DFT results

We ran r2SCAN+rVV10 on Ba2Rh3AgBi4 (space group P-4m2) and found that its ε″ (interband, 0.5 eV) is 56, its ε″ (interband, 0.75 eV) is 42, its ε″ (interband, 1 eV) is 25, its ε″ (interband, 1.25 eV) is 22, its ε″ (interband, 1.5 eV) is 14 and its ε″ (interband, 2 eV) is 8.6.
When the Cu-Au-Ga compound Cu3Au4Ga (space group No. 51) is calculated with r²SCAN, the ε″ (interband, 3 eV) is 8.5 and the ε″ (interband, 5 eV) is 5.3.
When yttrium silver palladium oxide (YAgPd6O8) (space group No. 200) is calculated with r²SCAN, the ε″ (interband, 3 eV) is 9.6 and the ε″ (interband, 5 eV) is 3.4.
We ran r²SCAN on Sc4Ir7Ge6 (space group Im-3m) and found that its ε″ (interband, 3 eV) is 23 and its ε″ (interband, 5 eV) is 9.3.
When hafnium gallium nitride (Hf2GaN) (space group No. 194) is calculated with r²SCAN, the ε″ (interband, 3 eV) is 17 and the ε″ (interband, 5 eV) is 6.3.
We ran r²SCAN on the Zr-Ti-Mn compound ZrTi4Mn5 (space group No. 123) and found that its ε″ (interband, 3 eV) is 16 and its ε″ (interband, 5 eV) is 9.3.
When the La-Pd-Cu-In compound LaPdCuIn (space group No. 160) is calculated with r²SCAN, the ε″ (interband, 0.5 eV) is 60, the ε″ (interband, 0.75 eV) is 38, the ε″ (interband, 1 eV) is 22, the ε″ (interband, 1.25 eV) is 18, the ε″ (interband, 1.5 eV) is 15 and the ε″ (interband, 2 eV) is 8.9.
When Sr4Ag (space group Pm-3m) is calculated with r²SCAN, the ε″ (interband, 0.5 eV) is 35, the ε″ (interband, 0.75 eV) is 27, the ε″ (interband, 1 eV) is 22, the ε″ (interband, 1.25 eV) is 19, the ε″ (interband, 1.5 eV) is 15 and the ε″ (interband, 2 eV) is 5.4.